First-principles data

monoclinic ZrTlS2Cl (space group No. 11) | r²SCAN+rVV10 | computed bandgap 1.41 eV